Computed values

Cd3Hg3S5Te in P3m1, no. 156, neutral Cd self-interstitial, calculated in a cell of 36 atoms; HSEsol; computed widest band gap in the vicinity of the Fermi level 0.487 eV; computed energy separation between the highest filled and lowest empty states 0.487 eV
Fe5Al in C2/m; r2SCAN; length of lattice vector a 4.006 Å; lattice parameter b 11.98 Å; unit-cell parameter c 3.005 Å